Calculated properties

amorphous InGaZnO4 cooled from the melt at 3 K/ps, O atom (bonded to 2 In and 1 Zn; 3.03 Å from the defect) at an O vacancy holding one H (charge +1; as H on metal; the missing O was bonded to 2 In and 1 Ga; nearest metals Ga at 1.8 Å, In at 2.0 Å, In at 2.4 Å, Zn at 3.2 Å and Zn at 3.3 Å)
functional: DFT-r2SCAN
remark: such values missed their lab check; a learned potential made the glass
C_Q(¹⁷O): 5.83 MHz
EFG tensor asymmetry: 0.65